Calculations on Mo substituting for Co at the coincidence interface of Si-terminated CoSi2(111) with Ru(0001) (replacing cobalt 1.4 Å away from the interface, one solute atom every 0.86 nm², ruthenium strained 2% and 2% to fit a 7:13 ratio of surface cells at 5.2° rotation) with DFT (r2SCAN) (remark: not checked against measurements; an idealized interface, with no sites tried inside the Ru) yield a segregation energy from its most stable form, off the lattice sites beside an empty Co site, in bulk CoSi2 (negative if bound) of -1.18 eV.